Computed values

| Compound | Case | Functional | Remark | Molecular adsorption energy (negative if bound) [eV] |
|---|---|---|---|---|
| pristine TiN(100) | MoCl5 adsorbed on a full inhibitor layer of iodoethane (bound by EtI → C2H5* + I*; 1.7 per nm²), less one molecule per cell,, lateral cell area: 1.78 nm² | r2SCAN+rVV10 | not checked against measurements; its electronic state is in doubt; the inhibitors move aside, over an unknown barrier | -6.21 |
| hydroxylated m-HfO2(-111) (2.3 terminal OH/nm², 2.3 bridging OH/nm²) | bis(ethylcyclopentadienyl)ruthenium adsorbed on a full inhibitor layer of (dimethylamino)trimethylsilane (bound by SiMe3(NMe2) + H* → SiC3H9* + C2H7N; 3.1 per nm²), lateral cell area: 1.31 nm² | optB88-vdW//r2SCAN+rVV10 | not checked against measurements; crowded by its periodic images | -0.86 |